DFT results

[r2SCAN] In5 Ir1 Th1 [P4/mmm]: minimum Ir–In interatomic distance = 2.77 Å, NN In–In separation = 2.93 Å, minimum Th–In interatomic distance = 3.29 Å
[r²SCAN+rVV10] Li1 Rb2 Se4 U1 [P2/m]: minimum U–Se interatomic distance = 2.67 Å, minimum Li–Se interatomic distance = 2.81 Å, minimum Rb–Se interatomic distance = 3.35 Å
[r²SCAN+rVV10] KNa2RhBr6 [R3]: minimum Rh–Br interatomic distance = 2.49 Å, minimum Na–Br interatomic distance = 2.86 Å, minimum K–Br interatomic distance = 3.11 Å
[r2SCAN] Ce1 Cu2 Se5 Sr2 [C2/m]: minimum Cu–Se interatomic distance = 2.43 Å, minimum Ce–Se interatomic distance = 2.85 Å, minimum Sr–Se interatomic distance = 3.08 Å
[r2SCAN] Li4FePo3O12 [P2]: minimum Li–O interatomic distance = 1.90 Å, minimum Fe–O interatomic distance = 1.98 Å, minimum Po–O interatomic distance = 2.01 Å
[r2SCAN] O8 Pa3 [P-62m]: minimum Pa–O interatomic distance = 2.10 Å
[r²SCAN+rVV10] CsCm2Br6 [P-31m]: Cm–Br nearest-neighbor distance = 2.92 Å, minimum Cs–Br interatomic distance = 3.55 Å
[r2SCAN] Al3 Co1 La3 Sn2 [P-62m]: minimum Co–Al interatomic distance = 2.76 Å, minimum La–Co interatomic distance = 2.89 Å, minimum Al–Sn interatomic distance = 3.08 Å
[r2SCAN] Bi2 Li3 S6 Sm1 [C2/m]: minimum Li–S interatomic distance = 2.66 Å, minimum Bi–S interatomic distance = 2.80 Å, minimum Sm–S interatomic distance = 2.81 Å
[r2SCAN] Al1 Ba2 Sn2 [Ibam]: minimum Al–Sn interatomic distance = 2.79 Å, minimum Ba–Al interatomic distance = 3.48 Å
[r2SCAN] Ca1 Rh3 Y2 [P4/mmm]: minimum Y–Rh interatomic distance = 2.88 Å, minimum Ca–Rh interatomic distance = 3.03 Å
[r2SCAN] Cs1 F4 K1 Mg1 [I4mm]: minimum Mg–F interatomic distance = 1.98 Å, minimum K–F interatomic distance = 2.71 Å, minimum Cs–F interatomic distance = 2.90 Å
[r²SCAN+rVV10] Ba1 O2 Y2 [I4/mmm]: minimum Y–O interatomic distance = 2.23 Å, NN Ba–Ba separation = 3.96 Å
[r²SCAN+rVV10] Ca1 Ga4 Se7 [Pmn2_1]: minimum Ga–Se interatomic distance = 2.37 Å, minimum Ca–Se interatomic distance = 2.89 Å
[r2SCAN] ZrVAs [P21/m]: minimum V–As interatomic distance = 2.50 Å, minimum Zr–As interatomic distance = 2.75 Å
[r²SCAN+rVV10] CuAsTe2 [Pnma]: minimum Cu–Te interatomic distance = 2.53 Å, minimum As–Te interatomic distance = 2.63 Å
[r2SCAN] In5 La3 Pd1 [P-62m]: minimum Pd–In interatomic distance = 2.98 Å, NN In–In separation = 3.02 Å, minimum La–Pd interatomic distance = 3.06 Å
[r²SCAN+U+rVV10] Au1 Cr1 I4 [C2/c]: minimum Au–I interatomic distance = 2.57 Å, minimum Cr–I interatomic distance = 2.73 Å
[r2SCAN] Cu2 Rh3 Sb1 [P-3m1]: minimum Rh–Cu interatomic distance = 2.54 Å, minimum Rh–Sb interatomic distance = 2.62 Å
[r2SCAN] P2 Pd4 Y1 [Cmmm]: NN P–P separation = 2.22 Å, minimum Pd–P interatomic distance = 2.36 Å, minimum Y–Pd interatomic distance = 3.03 Å
[r²SCAN+rVV10] C2H6BF4N5 [P-1]: minimum H–N interatomic distance = 1.01 Å, minimum C–N interatomic distance = 1.31 Å, minimum B–F interatomic distance = 1.40 Å
[r²SCAN+U] SrMnAsO6 [P312]: minimum As–O interatomic distance = 1.83 Å, minimum Mn–O interatomic distance = 1.87 Å, minimum Sr–O interatomic distance = 2.52 Å
[r2SCAN] Mo3 Ta4 Ti4 [C2/m]: minimum Ti–Mo interatomic distance = 2.69 Å, NN Ti–Ti separation = 2.69 Å, minimum Ta–Mo interatomic distance = 2.71 Å
[r2SCAN] B6 Fe8 La3 [Fmmm]: minimum Fe–B interatomic distance = 2.04 Å, minimum La–B interatomic distance = 2.88 Å, minimum La–Fe interatomic distance = 2.96 Å